Simulation summary

r2SCAN run on SnAgMg (space group F-43m), neutral tin-on-silver antisite, 24-atom host supercell, chemical potentials taken from the elemental phases (remark: doubtful) finished: formation energy = 0.4 eV
r2SCAN run on SnNiZr4 (space group P4/mcc), cadmium at the tin position, 1 out of 4 finished: energy of substitution = 1.3 eV
r²SCAN+D3(BJ) run on (11-20)-oriented ZnHf2C surface (space group R-3m), slab thickness = 8.1 Å finished: D(E) averaged from about 0.2 eV below to about 0.2 eV above E_F = 0.671 states/eV per atom
BEEF-vdW run on RuCo3Cu (space group R3m) finished: net magnetization = 0.9 Bohr magnetons per atom
HSE06 run on Nb5Se4 (space group I4/m), Ru substituting for Nb (7-fold site), 1 in 15 finished: energy of substitution = 1.5 eV
PBEsol run on ordered Cd0.8Zn0.2S (space group I-4) finished: ΔH_f = -0.7 eV per atom
HSEsol+SOC run on (100)-oriented IrLa3 surface (space group Pnma), slab thickness = 7.3 Å finished: theoretical energy gap = 0.0 eV
r2SCAN run on thoreaulite (SnTa2O6), germanium at the tin position, 1 out of 4 finished: energy of substitution = 0.5 eV
HSEsol+SOC run on RhSrBaGe (space group R3m) finished: D(E) averaged from about 0.2 eV below to about 0.2 eV above E_F = 0.834 states/eV per atom
PBEsol run on CoIn2 (space group Fddd), (100) surface, 3.9 Å film (remark: doubtful) finished: near-E_F spin polarization = -28.91 %
vdW-DF3-opt1 run on (001)-oriented strontium monofluorophosphate surface (space group P21/c), slab thickness = 10.3 Å finished: theoretical direct band gap = 4.835 eV
HISS run on MnYGe, (001)-oriented film, roughly 14 angstroms thick, using the ordered phase's crystallographic axes, outermost yttrium atoms replaced by gallium finished: net magnetization = 1.3 Bohr magnetons per atom
HSE06 run on CuBa2P2O8, (001)-oriented film, t ≈ 13 Å, outermost O atoms replaced with Se finished: net magnetization = 0.1 Bohr magnetons per atom
PBEsol run on (11-20)-oriented vanadium sesquisulfide surface (space group R-3c), slab thickness = 11.2 Å (remark: doubtful) finished: D(E) averaged from about 0.2 eV below to about 0.2 eV above E_F = 0.747 states/eV per atom, near-E_F spin polarization = -4.94 %, largest local spin magnetic moment μ_spin = 0.802 μB
PBEsol run on (10-11)-oriented Fe6YSi6 surface (space group P6/mmm), slab thickness = 7.4 Å finished: surface energy γ = 2.2 J/m^2
r2SCAN run on BiGaO3 (space group Pcca), As substituting for Ga, 12.5% As finished: theoretical widest gap in the density of states around E_F = 1.457 eV, theoretical energy of the lowest unoccupied state relative to the highest occupied state = 1.457 eV
HSE06 run on MgNi2P2 (space group I4/mmm), (100) surface, 9.6 Å film (remark: doubtful) finished: D(E) averaged from about 0.2 eV below to about 0.2 eV above E_F = 0.326 states/eV per atom
PBEsol run on PdRuP (space group F-43m) finished: V/N = 14 Å³ per atom
HSE06 run on RhCuSe4 (space group P2/m), (100) surface, 19.2 Å film (remark: doubtful: it includes the strain energy of another functional's geometry) finished: surface energy γ = 0.5 J/m^2
HSE06 run on BaPd2Al5 (space group Immm), (100) surface, 10.4 Å film (remark: doubtful: it includes the strain energy of another functional's geometry) finished: surface energy γ = 1.2 J/m^2
HSE06 run on Ni2CuSn (space group Pmmm) finished: D(E) averaged from about 0.4 eV below to about 0.4 eV above E_F = 0.397 states/eV per atom
HSEsol run on (10-10)-oriented SnIn5 surface (space group R32), slab thickness = 9.9 Å (remark: doubtful) finished: work function φ = 4.1 eV
r²SCAN+SOC run on Al11RuY (space group P-1), neutral interstitial nitrogen atom, 26-atom supercell finished: D(E) averaged from about 0.4 eV below to about 0.4 eV above E_F = 0.352 states/eV per atom
r²SCAN+rVV10 run on RhIr6Ti (space group Fm-3m), gold at the rhodium position, 1 out of 4 finished: D(E) averaged from about 0.4 eV below to about 0.4 eV above E_F = 0.814 states/eV per atom
PBEsol run on (001)-oriented Nb2TiSi6 surface (space group C222), slab thickness = 13.1 Å finished: D(E) averaged from about 0.2 eV below to about 0.2 eV above E_F = 0.599 states/eV per atom
PBEsol run on Au7AgIn2Sn2 (space group C2/m), Ga substituting for Sn, 1 in 4 (remark: doubtful) finished: D(E) averaged from about 0.4 eV below to about 0.4 eV above E_F = 0.360 states/eV per atom
HSE06 run on (010)-oriented HgAg2GeSeTe3 surface (space group Cm), slab thickness = 8.9 Å (remark: doubtful: it includes the strain energy of another functional's geometry) finished: surface energy γ = 0.2 J/m^2
PET-MAD-S 1.6 (machine-learned potential) run on La2Ni2O5 (space group P42/m) finished: V/N = 13 Å³ per atom
HSE06 run on ZnAg2La3, (110)-oriented film, ~11 Å thick ({110} of the parent cubic lattice), outermost La replaced by Y finished: D(E) averaged from about 0.2 eV below to about 0.2 eV above E_F = 0.766 states/eV per atom
HSE06 run on Al3Sc3N2O6 (space group C2/m), neutral nitrogen vacancy, 28-atom supercell finished: average outward displacement of the defect's nearest neighbors = -0.014 angstrom, maximum change in position of a host atom = 0.122 angstrom
HISS run on (001)-oriented CdPb2Te3 surface (space group Immm), slab thickness = 19.9 Å finished: ionisation energy = 4.9 eV
HSE06 run on SrNbNO2 (space group P4mm) finished: theoretical widest gap in the density of states around E_F = 3.001 eV, theoretical energy of the lowest unoccupied state relative to the highest occupied state = 3.001 eV; vs observed: SrNbNO2 (perovskite): optical gap = 1.8 eV